Simulation summary

Formula	Case	Method	Remark	Energy of removal at the most favourable site found, using surface ligands where any are needed [eV]
Ge(111) whose top Ge atoms each carry one Cl, after 1.6 O per nm² have adsorbed	removal of one surface atom as GeO(g), A = 1.25 nm² per surface cell	rev-vdW-DF2//r²SCAN+rVV10	not checked against measurements; a rebuilt layer, which a real surface needn't reach; an upper bound	2.17